crystal, symmetry, theory, remark, bulk over shear modulus, longitudinal sound speed [km/s], transverse sound speed [km/s], mean sound speed [km/s], Debye temperature [K], minimum lattice thermal conductivity [W/(m K)]
Mn2Bi3, "R-3c, no. 167", r²SCAN, "metallic, and in good metals electrons carry most of the heat", 3.23, 2.74, 1.28, 1.44, 144, 0.33
Pd13Te2, P-1, r²SCAN, "metallic, and in good metals electrons carry most of the heat", 5.29, 4.17, 1.62, 1.84, 218, 0.65